According to DFT-PBE, Al substituting for Zn in Mg3ZnO4 (space group R-3m) (25% Al) (remark: doubtful: this method may have relaxed the cell to another structure than the given one) has a doped-site bond distance d$_{avg}$, averaged over the 6 nearest neighbours of 2.023 Å and a ΔV$_{atom}$/V$_{atom}$ of 4.350 %.
At the DFT-PBEsol level, In_Cd in cubic perovskite cesium cadmium fluoride (on 1 of 7 sublattice sites) (remark: doubtful) shows a doped-site bond distance d$_{avg}$, averaged over the 6 nearest neighbours of 2.128 Å.